First-principles data

## Sr<sub>2</sub>Sn<sub>3</sub>Ge (Pmm2)
r²SCAN results
electric field gradient (EFG) V<sub>zz</sub> at germanium nuclei: 8.25 ×10²¹ V/m²
EFG asymmetry (Ge): 0.70
Ge NQCC (absolute value): 39.1 MHz
Ge NQR frequency ν<sub>NQR</sub> (highest line): 6.25 MHz

## Y<sub>4</sub>CoB<sub>14</sub> (P4/mnc)
r²SCAN results
electric field gradient (EFG) V<sub>zz</sub> at yttrium nuclei: -5.83 ×10²¹ V/m²
EFG asymmetry (Y): 0.24
electric field gradient (EFG) V<sub>zz</sub> at cobalt nuclei: 6.61 ×10²¹ V/m²
EFG asymmetry (Co): 0.00
Co NQCC (absolute value): 67.1 MHz
Co NQR frequency ν<sub>NQR</sub> (highest line): 14.4 MHz

## Pd<sub>14</sub>InSb (P4/mmm)
r²SCAN results
electric field gradient (EFG) V<sub>zz</sub> at indium nuclei: -2.25 ×10²¹ V/m²
EFG asymmetry (In): 0.00
In NQCC (absolute value): 42.0 MHz
In NQR frequency ν<sub>NQR</sub> (highest line): 7.00 MHz
electric field gradient (EFG) V<sub>zz</sub> at antimony nuclei: -4.51 ×10²¹ V/m²
EFG asymmetry (Sb): 0.00

## ZrTi<sub>3</sub>Au<sub>4</sub> (P4mm)
r²SCAN results
electric field gradient (EFG) V<sub>zz</sub> at zirconium nuclei: 4.02 ×10²¹ V/m²
EFG asymmetry (Zr): 0.00
Zr NQCC (absolute value): 17.1 MHz
Zr NQR frequency ν<sub>NQR</sub> (highest line): 5.13 MHz

## Ca<sub>5</sub>VN<sub>5</sub> (Pbcm)
r²SCAN results
electric field gradient (EFG) V<sub>zz</sub> at vanadium nuclei: -2.93 ×10²¹ V/m²
EFG asymmetry (V): 0.21
V NQCC (absolute value): 3.68 MHz
V NQR frequency ν<sub>NQR</sub> (highest line): 0.785 MHz

## YMgInGe<sub>2</sub> (P3m1)
r²SCAN results
electric field gradient (EFG) V<sub>zz</sub> at indium nuclei: -1.50 ×10²¹ V/m²
EFG asymmetry (In): 0.00
In NQCC (absolute value): 28.0 MHz
In NQR frequency ν<sub>NQR</sub> (highest line): 4.67 MHz

## In<sub>2</sub>HfBr<sub>6</sub> (R-3)
r2SCAN+rVV10 results
electric field gradient (EFG) V<sub>zz</sub> at indium nuclei: 1.37 ×10²¹ V/m²
EFG asymmetry (In): 0.00
In NQCC (absolute value): 25.6 MHz
In NQR frequency ν<sub>NQR</sub> (highest line): 4.26 MHz
electric field gradient (EFG) V<sub>zz</sub> at hafnium nuclei: 2.45 ×10²¹ V/m²
EFG asymmetry (Hf): 0.00

## LaNb<sub>2</sub>Fe<sub>9</sub> (R-3m)
r²SCAN results
electric field gradient (EFG) V<sub>zz</sub> at lanthanum nuclei: -6.50 ×10²¹ V/m²
EFG asymmetry (La): 0.00
La NQCC (absolute value): 32.4 MHz
La NQR frequency ν<sub>NQR</sub> (highest line): 6.94 MHz
electric field gradient (EFG) V<sub>zz</sub> at niobium nuclei: 1.17 ×10²¹ V/m²
EFG asymmetry (Nb): 0.00

## SrCoIrP<sub>2</sub> (I-4m2)
r²SCAN results
electric field gradient (EFG) V<sub>zz</sub> at strontium nuclei: -2.35 ×10²¹ V/m²
EFG asymmetry (Sr): 0.00
Sr NQCC (absolute value): 17.3 MHz
Sr NQR frequency ν<sub>NQR</sub> (highest line): 2.89 MHz
electric field gradient (EFG) V<sub>zz</sub> at cobalt nuclei: -3.48 ×10²¹ V/m²
EFG asymmetry (Co): 0.00

## SnSbTe4 (C2/m)
r2SCAN+rVV10 results
electric field gradient (EFG) V<sub>zz</sub> at tin nuclei: 6.22 ×10²¹ V/m²
EFG asymmetry (Sn): 0.12
electric field gradient (EFG) V<sub>zz</sub> at antimony nuclei: 8.04 ×10²¹ V/m²
EFG asymmetry (Sb): 0.13
Sb NQCC (absolute value): 106 MHz
Sb NQR frequency ν<sub>NQR</sub> (highest line): 31.6 MHz

## BaAu<sub>6</sub>Al (P4/mmm)
r²SCAN results
electric field gradient (EFG) V<sub>zz</sub> at barium nuclei: 3.79 ×10²¹ V/m²
EFG asymmetry (Ba): 0.00
Ba NQCC (absolute value): 21.6 MHz
Ba NQR frequency ν<sub>NQR</sub> (highest line): 10.8 MHz
electric field gradient (EFG) V<sub>zz</sub> at aluminum nuclei: 0.04 ×10²¹ V/m²
EFG asymmetry (Al): 0.00

## Ni<sub>8</sub>PdP<sub>2</sub> (P-1)
r²SCAN results
electric field gradient (EFG) V<sub>zz</sub> at phosphorus nuclei: -1.28 ×10²¹ V/m²
EFG asymmetry (P): 0.29

## CsKThBr<sub>6</sub> (P-31c)
r2SCAN+rVV10 results
electric field gradient (EFG) V<sub>zz</sub> at bromine nuclei: 7.09 ×10²¹ V/m²
EFG asymmetry (Br): 0.25
Br NQCC (absolute value): 52.9 MHz
Br NQR frequency ν<sub>NQR</sub> (highest line): 26.7 MHz

## BaNiBiAs (P4/nmm)
r2SCAN+rVV10 results
electric field gradient (EFG) V<sub>zz</sub> at barium nuclei: -4.82 ×10²¹ V/m²
EFG asymmetry (Ba): 0.00
Ba NQCC (absolute value): 27.5 MHz
Ba NQR frequency ν<sub>NQR</sub> (highest line): 13.8 MHz
electric field gradient (EFG) V<sub>zz</sub> at nickel nuclei: -0.69 ×10²¹ V/m²
EFG asymmetry (Ni): 0.00

## KNaHfBr6 (P-31c)
r2SCAN+rVV10 results
electric field gradient (EFG) V<sub>zz</sub> at bromine nuclei: 15.8 ×10²¹ V/m²
EFG asymmetry (Br): 0.20
Br NQCC (absolute value): 118 MHz
Br NQR frequency ν<sub>NQR</sub> (highest line): 59.3 MHz

## Th<sub>6</sub>TcIn<sub>2</sub> (P-62m)
r²SCAN results
electric field gradient (EFG) V<sub>zz</sub> at technetium nuclei: 8.12 ×10²¹ V/m²
EFG asymmetry (Tc): 0.00
Tc NQCC (absolute value): 25.3 MHz
Tc NQR frequency ν<sub>NQR</sub> (highest line): 4.22 MHz
electric field gradient (EFG) V<sub>zz</sub> at indium nuclei: 13.1 ×10²¹ V/m²
EFG asymmetry (In): 0.00

## La<sub>2</sub>PtAg (P2<sub>1</sub>/m)
r²SCAN results
electric field gradient (EFG) V<sub>zz</sub> at silver nuclei: 7.36 ×10²¹ V/m²
EFG asymmetry (Ag): 0.70

## Ba<sub>6</sub>BiSe<sub>2</sub>Br<sub>3</sub> (C2/m)
r2SCAN+rVV10 results
electric field gradient (EFG) V<sub>zz</sub> at bismuth nuclei: 7.36 ×10²¹ V/m²
EFG asymmetry (Bi): 0.07
Bi NQCC (absolute value): 75.1 MHz
Bi NQR frequency ν<sub>NQR</sub> (highest line): 12.5 MHz
electric field gradient (EFG) V<sub>zz</sub> at selenium nuclei: 2.72 ×10²¹ V/m²
EFG asymmetry (Se): 0.06

## Ca<sub>2</sub>Au<sub>3</sub>Zn<sub>4</sub>Ge (P-4m2)
r²SCAN results
electric field gradient (EFG) V<sub>zz</sub> at calcium nuclei: 1.41 ×10²¹ V/m²
EFG asymmetry (Ca): 0.45
Ca NQCC (absolute value): 1.39 MHz
Ca NQR frequency ν<sub>NQR</sub> (highest line): 0.291 MHz
electric field gradient (EFG) V<sub>zz</sub> at germanium nuclei: -9.33 ×10²¹ V/m²
EFG asymmetry (Ge): 0.00

## YScP<sub>2</sub> (P4/mmm)
r²SCAN results
electric field gradient (EFG) V<sub>zz</sub> at yttrium nuclei: 0.33 ×10²¹ V/m²
EFG asymmetry (Y): 0.00
electric field gradient (EFG) V<sub>zz</sub> at scandium nuclei: -0.24 ×10²¹ V/m²
EFG asymmetry (Sc): 0.00
Sc NQCC (absolute value): 1.29 MHz
Sc NQR frequency ν<sub>NQR</sub> (highest line): 0.277 MHz

## Ba<sub>2</sub>Pt<sub>4</sub>Zn<sub>3</sub>In (P-4m2)
r²SCAN results
electric field gradient (EFG) V<sub>zz</sub> at barium nuclei: -1.20 ×10²¹ V/m²
EFG asymmetry (Ba): 0.34
Ba NQCC (absolute value): 6.86 MHz
Ba NQR frequency ν<sub>NQR</sub> (highest line): 3.50 MHz
electric field gradient (EFG) V<sub>zz</sub> at indium nuclei: -0.49 ×10²¹ V/m²
EFG asymmetry (In): 0.00

## LaNiGe2 (Cmcm)
r²SCAN results
electric field gradient (EFG) V<sub>zz</sub> at lanthanum nuclei: -3.41 ×10²¹ V/m²
EFG asymmetry (La): 0.73
La NQCC (absolute value): 17.0 MHz
La NQR frequency ν<sub>NQR</sub> (highest line): 3.43 MHz
electric field gradient (EFG) V<sub>zz</sub> at nickel nuclei: 1.67 ×10²¹ V/m²
EFG asymmetry (Ni): 0.86

## ScMg<sub>2</sub>Rh (I4/mmm)
r²SCAN results
electric field gradient (EFG) V<sub>zz</sub> at scandium nuclei: 0.90 ×10²¹ V/m²
EFG asymmetry (Sc): 0.00
Sc NQCC (absolute value): 4.81 MHz
Sc NQR frequency ν<sub>NQR</sub> (highest line): 1.03 MHz
electric field gradient (EFG) V<sub>zz</sub> at rhodium nuclei: 0.97 ×10²¹ V/m²
EFG asymmetry (Rh): 0.00

## B2CErNi2 (I4/mmm, #139)
r²SCAN results
electric field gradient (EFG) V<sub>zz</sub> at nickel nuclei: 2.44 ×10²¹ V/m²
EFG asymmetry (Ni): 0.00
Ni NQCC (absolute value): 9.55 MHz
Ni NQR frequency ν<sub>NQR</sub> (highest line): 4.78 MHz
electric field gradient (EFG) V<sub>zz</sub> at boron nuclei: -1.30 ×10²¹ V/m²
EFG asymmetry (B): 0.00

## Ti2WPt (P4/mmm)
r²SCAN results
electric field gradient (EFG) V<sub>zz</sub> at titanium nuclei: 1.11 ×10²¹ V/m²
EFG asymmetry (Ti): 0.00
Ti NQCC (absolute value): 6.65 MHz
Ti NQR frequency ν<sub>NQR</sub> (highest line): 1.43 MHz
electric field gradient (EFG) V<sub>zz</sub> at tungsten nuclei: 21.5 ×10²¹ V/m²
EFG asymmetry (W): 0.00

## MnPd<sub>8</sub>Ge<sub>2</sub> (Cm)
r²SCAN results
electric field gradient (EFG) V<sub>zz</sub> at manganese nuclei: 4.17 ×10²¹ V/m²
EFG asymmetry (Mn): 0.17
Mn NQCC (absolute value): 33.2 MHz
Mn NQR frequency ν<sub>NQR</sub> (highest line): 9.92 MHz
electric field gradient (EFG) V<sub>zz</sub> at germanium nuclei: -3.30 ×10²¹ V/m²
EFG asymmetry (Ge): 0.89

## La2ZnSe4 (P21/m)
r2SCAN+rVV10 results
electric field gradient (EFG) V<sub>zz</sub> at zinc nuclei: -1.14 ×10²¹ V/m²
EFG asymmetry (Zn): 0.72
Zn NQCC (absolute value): 3.37 MHz
Zn NQR frequency ν<sub>NQR</sub> (highest line): 0.933 MHz

## LaY<sub>2</sub>ZrN<sub>4</sub> (P2/m)
r²SCAN results
electric field gradient (EFG) V<sub>zz</sub> at lanthanum nuclei: -11.8 ×10²¹ V/m²
EFG asymmetry (La): 0.03
La NQCC (absolute value): 58.5 MHz
La NQR frequency ν<sub>NQR</sub> (highest line): 12.5 MHz
electric field gradient (EFG) V<sub>zz</sub> at zirconium nuclei: -4.58 ×10²¹ V/m²
EFG asymmetry (Zr): 0.23

## VMnSi (P-62m)
r²SCAN results
electric field gradient (EFG) V<sub>zz</sub> at vanadium nuclei: 1.59 ×10²¹ V/m²
EFG asymmetry (V): 0.76
V NQCC (absolute value): 2.00 MHz
V NQR frequency ν<sub>NQR</sub> (highest line): 0.402 MHz
electric field gradient (EFG) V<sub>zz</sub> at manganese nuclei: 1.16 ×10²¹ V/m²
EFG asymmetry (Mn): 0.75

## CaNi<sub>4</sub>Sb<sub>12</sub> (Im-3)
r²SCAN results
electric field gradient (EFG) V<sub>zz</sub> at calcium nuclei: 0.00 ×10²¹ V/m²
electric field gradient (EFG) V<sub>zz</sub> at nickel nuclei: -0.81 ×10²¹ V/m²
EFG asymmetry (Ni): 0.00
Ni NQCC (absolute value): 3.17 MHz
Ni NQR frequency ν<sub>NQR</sub> (highest line): 1.59 MHz
electric field gradient (EFG) V<sub>zz</sub> at antimony nuclei: -8.77 ×10²¹ V/m²

## Ti<sub>2</sub>SbSe<sub>2</sub> (R-3m)
r2SCAN+rVV10 results
electric field gradient (EFG) V<sub>zz</sub> at titanium nuclei: -0.66 ×10²¹ V/m²
EFG asymmetry (Ti): 0.00
Ti NQCC (absolute value): 3.96 MHz
Ti NQR frequency ν<sub>NQR</sub> (highest line): 0.848 MHz
electric field gradient (EFG) V<sub>zz</sub> at antimony nuclei: -14.9 ×10²¹ V/m²
EFG asymmetry (Sb): 0.00

## Ti<sub>3</sub>SiN (Cmcm)
r²SCAN results
electric field gradient (EFG) V<sub>zz</sub> at silicon nuclei: 2.85 ×10²¹ V/m²
EFG asymmetry (Si): 0.50
electric field gradient (EFG) V<sub>zz</sub> at nitrogen nuclei: 0.78 ×10²¹ V/m²
EFG asymmetry (N): 0.97
N NQCC (absolute value): 0.385 MHz
N NQR frequency ν<sub>NQR</sub> (highest line): 0.382 MHz